DFT results

PBE+D3(BJ) run on Nb1 Se2 Te2 W1 in P3m1, point defect As_Se (next to 3 Nb), sublattice concentration 1/8 finished: substitution energy = 1.42 eV
r2SCAN run on C1 Hf2 N1 in P2/m, point defect S_N (site 1 of 2), sublattice concentration 1/6 finished: density of states within about 0.4 eV of the Fermi level = 0.240 states/eV per atom
r2SCAN run on Hf2 O8 Sn1 Ti1 in P2 finished: highest zone-centre vibration of the computed cell = 818.7 cm⁻¹
PBEsol run on cubic SrF2 in Fm-3m, (110) surface, 6.1 Å film finished: calculated band gap = 5.36 eV